According to r2SCAN molecular dynamics, the recoil ejection of SiI from the surface of Si(111) with one Si-H bond per outermost atom, of which 0.9 per nm² are converted to Si-I (SiI group with 3 Si–Si bonds to the solid and its Si at 2.49 Å below the outermost atom, launched as a whole along the outward normal, 1.15 nm² surface cell, T = 0 K) (remark: not checked against measurements; it's so stretched that it may come apart) has an estimated outward translational kinetic energy of emitted SiI far from the surface, given a recoil of 30.81 eV of 19.43 eV and an estimated outward translational kinetic energy of emitted SiI far from the surface, given a recoil of 34.38 eV of 24.45 eV.